Simulation summary

Formula & Space group & Functional & Result \\
\hline
ZrPdBa2Se5 & Cmc21 & r2SCAN+rVV10 & mean Bader basin volume V_Bader of Ba 25.8 Å3; mean Bader basin volume V_Bader of Pd 20.5 Å3; mean Bader basin volume V_Bader of Zr 13.8 Å3; mean Bader basin volume V_Bader of Se 31.4 Å3 \\
MnCdPbF6 & P-31c & r2SCAN+U & mean Bader basin volume V_Bader of Pb 22.7 Å3; mean Bader basin volume V_Bader of Cd 14.7 Å3; mean Bader basin volume V_Bader of Mn 10.0 Å3; mean Bader basin volume V_Bader of F 16.2 Å3 \\
Ag3Te & Pm-3m & r²SCAN & mean Bader basin volume V_Bader of Ag 18.4 Å3; mean Bader basin volume V_Bader of Te 25.4 Å3 \\
C10H12O8 & P-1 & r2SCAN+rVV10 & mean Bader basin volume V_Bader of C 7.4 Å3; mean Bader basin volume V_Bader of H 6.3 Å3; mean Bader basin volume V_Bader of O 15.6 Å3 \\